Calculated properties

Q: What does r2SCAN meta-GGA give for cubic La$_4$Pd$_{12}$Sn intermetallic [Im$\bar{3}$m, no. 229]?
A: The unscreened plasma energy of free electrons is 3.08 eV, the lowest plasmon is 10.16 eV, the sunlight absorbed by an opaque piece is 49 %, the daylight through a 10 nm film is 25 % and the mean interband ε2 from 800 to 2500 nm is 26.

Task: estimate the r2SCAN meta-GGA result for β-nickel monoaluminide.
Answer: unscreened plasma energy of free electrons 7.30 eV, lowest plasmon 18.15 eV, sunlight absorbed by an opaque piece 37 %, daylight through a 10 nm film 43 % and mean interband ε2 from 800 to 2500 nm 2.4

Task: estimate the r²SCAN+U+rVV10 result for rhombohedral francium vanadium iodide Fr$_2$VI$_6$ [R$\bar{3}$m, no. 166].
Answer: unscreened plasma energy of free electrons 1.43 eV, least unscreened plasma energy over polarisations 1.38 eV, lowest plasmon 0.88 eV, width of clear window above plasmon 0.35 eV, sunlight absorbed by an opaque piece 84 % and daylight through a 10 nm film 89 %

Q: What does r2SCAN meta-GGA give for Nb4GaAlC2 [P-6m2]?
A: The unscreened plasma energy of free electrons is 4.56 eV, the least unscreened plasma energy over polarisations is 2.36 eV, the lowest plasmon is 19.29 eV, the sunlight absorbed by an opaque piece is 47 %, the daylight through a 10 nm film is 27 % and the width of hyperbolic range is 0.00 eV.

Q: What does r2SCAN meta-GGA give for orthorhombic silver indium antimonide Ag$_6$InSb [Pmm2, no. 25]?
A: The unscreened plasma energy of free electrons is 5.72 eV, the least unscreened plasma energy over polarisations is 5.16 eV, the lowest plasmon is 10.00 eV, the plasmonic quality −ε1/ε2 at 633 nm is 0.60, the sunlight absorbed by an opaque piece is 31 % and the daylight through a 10 nm film is 22 %.

Q: What does r2SCAN meta-GGA give for hexagonal Ti$_3$Ni$_2$Cu$_3$ intermetallic [P$\bar{6}$2m, no. 189]?
A: The unscreened plasma energy of free electrons is 3.00 eV, the least unscreened plasma energy over polarisations is 1.84 eV, the lowest plasmon is 14.30 eV, the sunlight absorbed by an opaque piece is 41 %, the daylight through a 10 nm film is 22 % and the width of hyperbolic range is 0.00 eV.

Q: What does r2SCAN meta-GGA give for orthorhombic BaNi$_2$Al$_3$ intermetallic [Cmcm, no. 63]?
A: The unscreened plasma energy of free electrons is 2.82 eV, the least unscreened plasma energy over polarisations is 2.65 eV, the lowest plasmon is 12.21 eV, the sunlight absorbed by an opaque piece is 45 %, the daylight through a 10 nm film is 31 % and the width of hyperbolic range is 0.00 eV.

Q: What does r2SCAN meta-GGA give for YRh2In [Fm-3m]?
A: The unscreened plasma energy of free electrons is 3.04 eV, the lowest plasmon is 12.64 eV, the sunlight absorbed by an opaque piece is 43 %, the daylight through a 10 nm film is 29 % and the mean interband ε2 from 800 to 2500 nm is 43.

Q: What does r2SCAN meta-GGA give for cubic ZrRhCuAl intermetallic [F$\bar{4}$3m, no. 216]?
A: The unscreened plasma energy of free electrons is 4.19 eV, the lowest plasmon is 15.17 eV, the sunlight absorbed by an opaque piece is 49 %, the daylight through a 10 nm film is 28 % and the mean interband ε2 from 800 to 2500 nm is 21.

Task: estimate the r²SCAN+rVV10 result for orthorhombic barium ruthenium silicide BaRuSi [Cmcm, no. 63].
Answer: unscreened plasma energy of free electrons 2.17 eV, least unscreened plasma energy over polarisations 1.93 eV, lowest plasmon 10.75 eV, sunlight absorbed by an opaque piece 60 %, daylight through a 10 nm film 44 % and width of hyperbolic range 0.00 eV

Task: estimate the r2SCAN meta-GGA result for TmNiC2 [Amm2].
Answer: unscreened plasma energy of free electrons 3.34 eV, least unscreened plasma energy over polarisations 1.90 eV, lowest plasmon 16.99 eV, interband onset 0.47 eV, sunlight absorbed by an opaque piece 57 % and daylight through a 10 nm film 32 %

Task: estimate the r2SCAN meta-GGA result for Ca2Pt4AgSb3 [P-4m2].
Answer: unscreened plasma energy of free electrons 4.40 eV, least unscreened plasma energy over polarisations 3.73 eV, lowest plasmon 13.21 eV, plasmonic quality −ε1/ε2 at 633 nm 0.22, sunlight absorbed by an opaque piece 45 % and daylight through a 10 nm film 39 %

Q: What does r2SCAN meta-GGA give for tetragonal ZnInGa$_3$ intermetallic [I4mm, no. 107]?
A: The unscreened plasma energy of free electrons is 7.74 eV, the least unscreened plasma energy over polarisations is 5.95 eV, the lowest plasmon is 12.81 eV, the plasmonic quality −ε1/ε2 at 633 nm is 1.0, the sunlight absorbed by an opaque piece is 19 % and the daylight through a 10 nm film is 8 %.

Task: estimate the r2SCAN meta-GGA result for tetragonal platinum copper indium boride Pt$_4$Cu$_2$In$_2$B [I4/mmm, no. 139].
Answer: unscreened plasma energy of free electrons 5.53 eV, least unscreened plasma energy over polarisations 4.92 eV, lowest plasmon 13.92 eV, sunlight absorbed by an opaque piece 40 %, daylight through a 10 nm film 26 % and width of hyperbolic range 0.00 eV

Task: estimate the r2SCAN meta-GGA result for tetragonal barium rhodium iridium germanide BaRhIrGe$_2$ [I$\bar{4}$m2, no. 119].
Answer: unscreened plasma energy of free electrons 3.07 eV, least unscreened plasma energy over polarisations 2.60 eV, lowest plasmon 12.42 eV, sunlight absorbed by an opaque piece 51 %, daylight through a 10 nm film 33 % and width of hyperbolic range 0.00 eV

Q: What does r2SCAN meta-GGA give for rhombohedral LaMnPt$_2$ intermetallic [R$\bar{3}$m, no. 166]?
A: The unscreened plasma energy of free electrons is 3.43 eV, the lowest plasmon is 10.03 eV, the sunlight absorbed by an opaque piece is 44 %, the daylight through a 10 nm film is 26 % and the mean interband ε2 from 800 to 2500 nm is 37.

Task: estimate the r2SCAN meta-GGA result for hexagonal cerium copper silicide CeCuSi [P6$_3$/mmc, no. 194].
Answer: unscreened plasma energy of free electrons 1.87 eV, least unscreened plasma energy over polarisations 0.94 eV, lowest plasmon 13.86 eV, sunlight absorbed by an opaque piece 50 %, daylight through a 10 nm film 33 % and width of hyperbolic range 0.00 eV

Q: What does r2SCAN meta-GGA give for monoclinic YCuAl$_{11}$ intermetallic [C2/m, no. 12]?
A: The unscreened plasma energy of free electrons is 6.63 eV, the least unscreened plasma energy over polarisations is 5.96 eV, the lowest plasmon is 15.37 eV, the plasmonic quality −ε1/ε2 at 633 nm is 1.1, the sunlight absorbed by an opaque piece is 17 % and the daylight through a 10 nm film is 11 %.

Q: What does r2SCAN meta-GGA give for monoclinic WRh$_2$Pt$_4$ intermetallic [C2/m, no. 12]?
A: The unscreened plasma energy of free electrons is 4.23 eV, the least unscreened plasma energy over polarisations is 3.84 eV, the plasmonic quality −ε1/ε2 at 633 nm is 0.24, the sunlight absorbed by an opaque piece is 28 %, the daylight through a 10 nm film is 9 % and the width of hyperbolic range is 0.00 eV.

Task: estimate the r2SCAN meta-GGA result for orthorhombic In$_4$SnBi intermetallic [Pmmn, no. 59].
Answer: unscreened plasma energy of free electrons 6.41 eV, least unscreened plasma energy over polarisations 6.12 eV, lowest plasmon 11.69 eV, plasmonic quality −ε1/ε2 at 633 nm 1.5, sunlight absorbed by an opaque piece 16 % and daylight through a 10 nm film 13 %

Task: estimate the r2SCAN meta-GGA result for monoclinic NiPt$_2$Sn$_4$ intermetallic [C2/m, no. 12].
Answer: unscreened plasma energy of free electrons 5.33 eV, least unscreened plasma energy over polarisations 4.35 eV, lowest plasmon 15.09 eV, plasmonic quality −ε1/ε2 at 633 nm 0.30, sunlight absorbed by an opaque piece 34 % and daylight through a 10 nm film 23 %

Task: estimate the r2SCAN meta-GGA result for LaMgPd [P-62m].
Answer: unscreened plasma energy of free electrons 3.08 eV, least unscreened plasma energy over polarisations 2.76 eV, lowest plasmon 10.51 eV, plasmonic quality −ε1/ε2 at 633 nm 0.68, sunlight absorbed by an opaque piece 38 % and daylight through a 10 nm film 37 %

Q: What does r2SCAN meta-GGA give for tetragonal neodymium tetraboride [P4/mbm, no. 127]?
A: The unscreened plasma energy of free electrons is 3.00 eV, the least unscreened plasma energy over polarisations is 2.66 eV, the lowest plasmon is 17.62 eV, the sunlight absorbed by an opaque piece is 51 %, the daylight through a 10 nm film is 50 % and the width of hyperbolic range is 0.00 eV.

Q: What does r2SCAN meta-GGA give for Ti4GeSi [P4/mcc]?
A: The unscreened plasma energy of free electrons is 3.10 eV, the least unscreened plasma energy over polarisations is 2.48 eV, the lowest plasmon is 18.12 eV, the sunlight absorbed by an opaque piece is 44 %, the daylight through a 10 nm film is 25 % and the width of hyperbolic range is 0.00 eV.